Computed values

amorphous mixed oxide of indium, gallium and zinc in the atomic proportions 1:3:2, Zn atom (bonded to 4 O at 1.86 to 2.15 Å), no defects, quench #1 / r2SCAN with semicore states (remark: such values missed their lab check; a learned potential made the glass; the sign means little, as η is near 1) / electric quadrupole interaction constant C_Q(⁶⁷Zn) 25.3 MHz
pristine TiN (100) facet, C atom (bonded to 3 H and C) of intact adsorbed EtOH, surface coverage 0.86 nm⁻² / PBEsol ΔSCF on r2SCAN+rVV10 geometries (remark: its lab check passed, but had no case like this; the hole is probably overscreened in this small cell) / carbon 1s electron binding energy below the Fermi level after calibration against a single experimental peak 286.28 eV
TeEt2 adsorbed on bare Cu(111), molecular adsorption, coverage 1.14 nm⁻² / r2SCAN+rVV10 / energy cost of deforming the surface to its adsorbed geometry 0.02 eV / adsorbate strain energy (distortion/interaction analysis) 0.07 eV / interaction energy of the deformed adsorbate and surface -1.64 eV / non-local van der Waals contribution to the adsorption energy -0.56 eV
cobalt aluminide (Pm3̄m), self-supporting film (orientation (111), thickness 0.73 nm), 9 atomic planes, both outermost planes Al, [101̄] transport at 300 K / RPBE on rescaled PBEsol geometries (remark: not checked against measurements) / ballistic conductance divided by width (Gb/W) 6.13 G₀/nm / ballistic conductance per unit cross-sectional area 0.637 ×10¹⁵ S/m² / per-area ballistic conductance ratio (G/A)/(G/A)_bulk 1.52 / (σ/τ)/(σ/τ)_bulk at equal constant τ 1.31
amorphous Al2O3 with 7.2 OH per nm², C atom (bonded to 3 H and Si) of intact adsorbed SiMeCl3, coverage 0.90 per nm² / HSE06 ΔSCF on r2SCAN+rVV10 geometries (remark: its lab check passed, but had no case like this; one small patch, and a learned potential made the glass; the surface is metastable, as it has a lower form; at best metastable, as a reacted form is lower; a bond of the surface opens) / carbon 1s ionisation energy referred to the adsorbate-free surface's vacuum level after calibration against a single measured line 289.15 eV
gas-phase reaction NiMe2(tmeda) → NiMe(tmeda) + Me, tmeda: tetramethylethylenediamine / PBE0-D3(BJ) / bond dissociation enthalpy (BDE) at 298 K 185.9 kJ mol⁻¹ / reaction entropy change at 298 K, 1 bar 197 J/(mol K)
pristine RuAl (110) facet, surface Ru atom (bonded to 6 Al and 4 Ru, and to Hf of the adsorbate; 0.1 Å below the adsorbate-free surface's top heavy atom) beside reacted HfCl4 (split into Cl3Hf (on Al and Ru) and Cl (on Al and Ru)), surface coverage 1.00 nm⁻² / RPBE ΔSCF on r2SCAN+rVV10 geometries (remark: its lab check passed, but had no case like this; its calibration, in a metal, may not carry over; other products may be lower) / ruthenium 3d5/2 electron binding energy below the Fermi level after calibration against a single experimental peak 278.85 eV
the reaction cyclo[CH2CH2CHCHCH]* → CpH* + H* on Ni-terminated δ-Ni2Si(100) (axes b < a < c) / harmonic transition-state theory on r2SCAN+rVV10//rev-vdW-DF2 (remark: the same calculation in rev-vdW-DF2 missed its lab check on barriers) / log10 kf(200 °C) in s⁻¹ 13.0 / log10 kf(300 °C) in s⁻¹ 12.9 / log10 kf(400 °C) in s⁻¹ 12.9 / log10(k_rev/s⁻¹) at 300 °C, per site at unit coverages 8.7
CH₂CCH/ε-TaN(101̄1) (N-terminated surface) / optB88-vdW//rev-vdW-DF2 (remark: the same calculation in rev-vdW-DF2 missed its lab check) / ΔE_form (ref. CH₄(g) and H₂(g)) 1.40 eV
Al on Ta's site in amorphous Ta75Si25, mean over sites / DFT (r2SCAN) (remark: not checked against measurements; a learned potential made the glass) / E_sub (vs. bulk Al and bulk Ta) -0.06 eV
sinoite (disilicon dinitride oxide), F_O center / hybrid DFT (HSE06) (remark: this charge state isn't settled) / nearest-neighbor F-Si distance (charge state -2) 1.78 Å / off-center displacement of F (charge state -2) 1.57 Å
bare Co(0001), C atom (bonded to 3 H and N; one of 2 alike) of intact adsorbed SiMe3(NMe2), coverage 1.19 per nm² / PBEsol ΔSCF on r2SCAN+rVV10 geometries (remark: not checked against measurements) / shift in carbon 1s binding energy, after adding the work function of the surface without adsorbate, from that of C bonded to 3 H and one N in N,N-dimethyltrimethylsilylamine vapour -0.63 eV
rs-Ga₀.₇₅Sc₀.₂₅N with 4.17 cation% In, fully relaxed Ga₃₄Sc₁₂In₂N₄₈ supercell, one special quasi-random structure / r2SCAN+rVV10 / cell volume normalised by the number of cation sites 20.01 Å3
SiH* → H* + Si* on F-precovered Ru(0001) (11.8 F/nm²), A = 1.02 nm² / harmonic transition-state theory on r2SCAN+rVV10//rev-vdW-DF2 (remark: the same calculation in rev-vdW-DF2 missed its lab check on clean surfaces' barriers; an adsorbed state may be short-lived; only an estimate, as no saddle converged) / log10 kf(200 °C) in s⁻¹ 5.1 / log10 kf(300 °C) in s⁻¹ 6.5 / log10 kf(400 °C) in s⁻¹ 7.4
NH₂/NH-terminated β-Si₃N₄(0001) (6.0 and 6.0 nm⁻², respectively), reaction N-SiH(NMe2)2* + NH2 → N-Si(NMe2)2* + NH3 (hydrogen abstraction by a radical; following N-H* + SiH(NMe2)3 → N-SiH(NMe2)2* + HNMe2; the grafted Si is bonded to one NH of the surface), simulation cell of area 1.50 nm² / HSE06-D3(BJ)//r2SCAN+rVV10 with a CCSD(T) cluster correction (remark: not checked against measurements) / reaction energy from separated reactants to separated products -0.59 eV / pre-desorption reaction energy E_rxn (vs. separated reactants) -0.86 eV / ΔE_des (gaseous product) 0.26 eV
one Au atom on free-standing monolayer 1H-WSe2 with two neighbouring empty Se columns / r2SCAN+rVV10 (remark: not checked against measurements; leaving the opening costs more) / penetration barrier through the sheet from the landing site 1.11 eV
wurtzite AlN co-doped with Mg (16.7% of cation sites) and Ta (8.33% of cation sites), (0001) thin film under +2% biaxial strain, one quasirandom Al₃₆Mg₈Ta₄N₄₈ supercell / DFT (LDA) (remark: not checked against measurements) / longitudinal sound velocity v33^D 8.24 km/s
w-AlN:B with B at 8.33% of cation sites, 0 GPa, Al₄₄B₄N₄₈ quasirandom supercell, single configuration, one polar domain / DFT (PBEsol) (remark: not checked against measurements) / elastic stiffness C11 395 GPa / elastic stiffness C12 140 GPa / elastic stiffness C13 112 GPa / elastic stiffness C33 367 GPa / elastic stiffness C44 117 GPa
cubic indium oxide, (Si_In–N_O) defect complex, charge +3, spin 1/2, on the In site with 6 O at a mean 2.19 Å, about C1 symmetry, nucleus: In with 6 O at 2.11 to 2.35 Å, 3.22 Å from the atom with the most spin / hybrid DFT (HSE06) (remark: the isotropic part lacks core polarization) / ¹¹⁵In isotropic hyperfine constant 40.5 MHz / ¹¹⁵In anisotropic HF coupling A_aniso (A∥ = A_iso + 2A_aniso) 5.22 MHz
Te-doped GaAs (F-43m, 6.9×10²⁰ cm⁻³, 3.12% of As sites substituted), neutral dopants on a regular lattice, r2SCAN cell of the dopant-free crystal, SOC off / LAK on r2SCAN geometries (remark: the same calculation in HSE06 missed its lab check) / calculated bandgap shift of the undoped host with the same number of added electrons and a uniform compensating background -0.007 eV
Cu2O(100) with 5.6 bridging OH per nm² (a model of copper's native oxide), reaction EtOH → OEt* + H* (by O-H scission; EtOH = ethanol), 1.43 nm² cell / rev-vdW-DF2//r2SCAN+rVV10 (remark: r2SCAN+rVV10 missed its lab check on barriers) / energy barrier with respect to the adsorbed state 0.70 eV / transition-state level, with the zero of energy at the separated reactants 0.03 eV
Ti-alloyed polar Pca2₁ Hf₀.₅Zr₀.₅O₂ with Ti on 6.25% of cation sites, biaxially strained (-1%) (111) film, single Hf₁₅Zr₁₅Ti₂O₆₄ SQS, coherent polarization reversal by exchange of the polar and nonpolar spacer layers / DFT (LDA) (remark: not checked against measurements) / ΔE between final and initial polarization states, E_final − E_initial, with dopants kept on their original sites -0.2 meV per formula unit / half of the polarisation reversal 2P_s along the c-axis 59.6 μC/cm2
zinc-blende AlP (F-43m), Sb on P's site, neutral, 1e20 defects/cm³ / r2SCAN + T-matrix and Boltzmann transport (remark: this method missed its lab check) / mean defect-induced phonon scattering rate at 1 THz 0.51 ns⁻¹ / mean defect-induced phonon scattering rate at 1.5 THz 4.2 ns⁻¹ / mean defect-induced phonon scattering rate at 2 THz 35 ns⁻¹ / mean defect-induced phonon scattering rate at 3 THz 180 ns⁻¹ / mean defect-induced phonon scattering rate at 4 THz 84 ns⁻¹ / mean defect-induced phonon scattering rate at 6 THz 77 ns⁻¹
Si4O5N2 on Si(001), Si atom (bonded to 2 O at 1.62 to 1.66 Å and 2 Si at 2.38 to 2.50 Å; 0.5 Å into the Si from the interface) in a stack / r2SCAN ΔSCF on HSE06 geometries (remark: atoms' shifts narrowly missed their lab check; one small model of the interface; the frozen core made Si's shifts 12% too large in test molecules) / ΔBE(Si 2p) vs. the mean in the Si interior 2.23 eV
HfO₂:(Lu,Ta) in the polar Pca2₁ phase, on 12.5% and 12.5% of cation sites respectively, zero stress, single Hf₂₄Lu₄Ta₄O₆₄ SQS, lowest-energy unconstrained switching path found, 32 f.u. reversed / HSE06 on r2SCAN+rVV10 geometries (remark: not checked against measurements) / energy barrier to polarisation reversal, ΔEb 59.8 meV per formula unit
wurtzite ZnO (P63mc), H on O's site, charge +1, no free-carrier scattering, 1e20 defects/cm³, averaged over directions / r2SCAN + T-matrix and Boltzmann transport (remark: this method missed its lab check on dopants that give free carriers; the defect's scattering is probably a little low; rough, as an atom is too loosely held to be harmonic) / lattice thermal conductivity at 300 K with a boundary scattering length of 20 nm 9.07 W m-1 K-1 / lattice thermal conductivity at 300 K with a boundary scattering length of 100 nm 15.1 W m-1 K-1 / lattice thermal conductivity at 300 K with a boundary scattering length of 1000 nm 21.2 W m-1 K-1
gas-phase ion-pair dissociation e⁻ + C₂H₅F → CH₂FCH₂⁺ (rearranged) + H⁻ + e⁻, parent molecule: fluoroethane / B2GP-PLYP-D3(BJ)//ωB97X-D3(BJ) (remark: not checked against measurements) / thermochemical threshold at 0 K 11.46 eV
CH₂NH* → CH₂N* + H* on the Si-terminated TaSi₂(101̄2) surface / rev-vdW-DF2 (remark: the surface itself rearranges) / r(N···H) of the scissile bond in the transition structure 1.46 Å / imaginary frequency of the transition state (magnitude, rigid slab) 1334 cm^-1 / Bader charge on the adsorbate in the transition state (net) -1.36 e / zero-point vibrational energy correction to the forward reaction barrier -0.19 eV
a-InGaZnO₄ obtained at a quenching rate of 3 K ps⁻¹, O atom (bonded to 1 Ga and 2 Zn; 3.83 Å from the defect) at interstitial H (charge -1; as a hydroxyl; nearest metals Zn at 2.5 Å, Ga at 2.7 Å, Ga at 2.8 Å, Zn at 2.8 Å and In at 2.9 Å) / HSE06 on r2SCAN geometries (remark: such values missed their lab check; a learned potential made the glass; metals trap two of the electrons, and in HSE06 such forms are almost never as stable as charge +1) / ¹⁷O C_Q 5.21 MHz
splitting of Al(C₂H₅)I₂* into AlI₂* and C₂H₅* on the Al₃Ta(110) surface with aluminum as the outermost layer / optB88-vdW//rev-vdW-DF2 (remark: this method puts whole depositions too far uphill) / energy change of the surface reaction, each species adsorbed on its own 0.44 eV
Ni₂Al₃ (P3̄m1), Hᵢ center, lowest-energy site, H coordinated by 1 Ni and 1 Al / DFT (r2SCAN) / shortest H-Ni interatomic distance 1.51 Å / shortest H-Al interatomic distance 1.91 Å / distance from H to the nearest ideal Ni lattice site 1.53 Å
amorphous silicon oxycarbide with 9% C and no H (modelled as Si42C10O64), reaction Si-O + NH3 → Si-NH2 + H-O of one molecule with one Si-O bond, at one 1.61 Å bond picked as typical, with the attacked Si bonded to 4 O, and the leaving O to 2 Si at an angle of 129° to the bond / PBE0-D3(BJ) on r2SCAN+rVV10 geometries (remark: the glass is a bond-switching model; the attacked bond doesn't fully break) / calculated electronic gap of the cell at k = 0 in the transition state (TS) 6.85 eV / calculated HOMO–LUMO gap of the product cell at Γ 6.13 eV